lanthanum scandium oxide La₃ScO₆ (#146) by PW91 → harmonic mean of the directional hole effective masses 2.005 m_e